Computed values

1. Σ59 (7-13)[11-2] symmetric tilt grain boundary in CsCl-type RuAl: PBEsol + Landauer transport (remark: the same calculation in r2SCAN missed its lab check on pure metals' clean boundaries; its magnetic state is unsure) specific resistance, ↑ spin channel only 2.02 fΩ m², RA of the spin-down channel alone 2.02 fΩ m²